Task: estimate the PBEsol result for tetragonal SiC$_{3}$ (P$\bar{4}$m2) (remark: doubtful: the cell and its end members may not have kept one structure).
Answer: enthalpy of mixing ΔH$_{mix}$ with respect to pure Fd$\bar{3}$m carbon and Fd$\bar{3}$m silicon 403.6 meV per atom